Computed values

When the point defect V(W)^{0} (next to 6 Se) in WSSe (P-6m2, no. 187) (24-atom simulation cell) is calculated with DFT-r2SCAN (remark: doubtful: the moment doesn't fit the electron count, so bands are partly filled on this k-mesh), the cell spin magnetic moment is 0.752 μB and the maximum local spin moment is 0.068 μB.
When the point defect Ga(Ge) (site 1 of 2) in HfZrGe2O8 (I-4, no. 82) (1 out of 4) is calculated with rSCAN, the cell spin magnetic moment is 1 μB and the maximum local spin moment is 0.110 μB.
When a neutral Sr vacancy in Sr2CaF6 (P-3m1) (36-atom cell) is calculated with DFT-PBE, the cell spin magnetic moment is 2 μB and the maximum local spin moment is 0.224 μB.
We ran PBE+D3(BJ) on the point defect V(C)^{0} (site 3 of 5) in GeSi4C5 (Cm, no. 8) (30-atom simulation cell) and found that its cell spin magnetic moment is 1.996 μB and its maximum local spin moment is 0.361 μB.
When the point defect Ti(Pb)^{0} in tetragonal PbTiO3 (P4mm, no. 99) (30-atom simulation cell) is calculated with DFT-PBE (remark: doubtful: the moment doesn't fit the electron count, so bands are partly filled on this k-mesh), the cell spin magnetic moment is 1.291 μB and the maximum local spin moment is 1.030 μB.
When the point defect V(Ga)^{0} in calcite-type GaBO3 (40-atom simulation cell) is calculated with DFT-PBE, the cell spin magnetic moment is 3 μB and the maximum local spin moment is 0.268 μB.
We ran DFT-PBEsol on the point defect B(Ge) in rutile GeO2 (P42/mnm, no. 136) (1 out of 8) (remark: doubtful: the moment doesn't fit the electron count, so bands are partly filled on this k-mesh) and found that its cell spin magnetic moment is 0.648 μB and its maximum local spin moment is 0.140 μB.
When the point defect Pb(In) (site 1 of 3) in In7PAs6 (R3, no. 146) (1 out of 14) is calculated with r²SCAN+rVV10 (remark: doubtful), the cell spin magnetic moment is 0.358 μB and the maximum local spin moment is 0.042 μB.
We ran DFT-PBE on a neutral Mo interstitial in Ba2CaMoO6 (I4/m) (30-atom cell) (remark: doubtful) and found that its cell spin magnetic moment is 0.125 μB and its maximum local spin moment is 0.641 μB.
We ran BLYP on the point defect V(Na)^{0} (site 2 of 2) in Na3ZrF8 (Cmcm, no. 63) (24-atom simulation cell) (remark: doubtful) and found that its cell spin magnetic moment is 0.333 μB and its maximum local spin moment is 0.131 μB.
We ran r²SCAN+D3(BJ)-ATM on the point defect V(P)^{0} (next to 3 Al and 1 In) in InAl2P3 (P3m1, no. 156) (-2.4% biaxial strain in the (0001) plane (cubic {111}), 24-atom supercell) (remark: doubtful) and found that its cell spin magnetic moment is 0.125 μB and its maximum local spin moment is 0.009 μB.
We ran DFT-PBE on a neutral Ge vacancy (site 1 of 2) in Ge3Si3N8 (C2) (28-atom cell) and found that its cell spin magnetic moment is 4 μB.
We ran DFT-r2SCAN on the point defect Ge(N) (next to 1 Ga and 3 In) in InGaAlN3 (P3m1, no. 156) (1 out of 18) and found that its cell spin magnetic moment is 1 μB and its maximum local spin moment is 0.257 μB.
We ran vdW-DF-C09 on the point defect V(Br)^{0} in Hf2N2ClBr (R3m, no. 160) (24-atom simulation cell) (remark: doubtful) and found that its cell spin magnetic moment is 0.250 μB and its maximum local spin moment is 0.061 μB.
When the point defect V(In)^{0} in InGaS2 (P-6m2, no. 187) (32-atom simulation cell) is calculated with PBE+D3(BJ) (remark: doubtful: the moment doesn't fit the electron count, so bands are partly filled on this k-mesh), the cell spin magnetic moment is 0.556 μB and the maximum local spin moment is 0.029 μB.
When the point defect V(Ga)^{0} in β-GaN (32-atom simulation cell) is calculated with DFT-PBEsol, the cell spin magnetic moment is 3 μB and the maximum local spin moment is 0.228 μB.